formula; system; method; remark; energy relative to AcBbA BcCaB stacking [meV per unit cell]; interlayer spacing between the facing atomic planes [Å]
bilayer of α-In2Se3-type In2S3 (fourfold side down) on α-In2Se3-type In2S3 (fourfold side up) in AcBbA AbBcA stacking; at -4% biaxial strain, sites lettered from the bottom, anions in capitals; LDA; "not checked against measurements; a layer's own planes slip at some shifts, so it may keep its form only by symmetry"; 60.49; 3.613